Computed values

compound; space group; case; theory; result
U2Pd2Sn; P4/mbm; (1 0 0) surface plane, 11.2 Å film; PBEsol; "density of states N(E) averaged over approximately EF ± 0.2 eV 2.856 states/eV per atom; degree of spin polarisation around EF 75.25 %; maximum site-projected spin moment 2.615 μ_B"
K2NaTiOF5; I4mm; (1 0 0) surface plane, 8.8 Å film; PBEsol; electron affinity 3.0 eV